First-principles data

bare GaN(10-10), ordered monolayer of the carboxylic acid C12H24O2 (R-COOH → RCOO* + H*, R = undecyl, H* on a surface anion), 4.06 molecules per nm², 2 per cell by r²SCAN+rVV10 on rev-vdW-DF2 geometries (remark: not checked against measurements) => monolayer formation energy per molecule from the uncoated substrate and the vapor (negative values favorable) -4.15 eV
isolated Ti(ads) on biaxially strained Au(111) (ε = −1.5%, compressive) by r²SCAN+rVV10 (remark: this method missed its lab check on metal adatoms; one such structure, met by chance) => Ead from the free atom, after surface incorporation or rearrangement -4.693 eV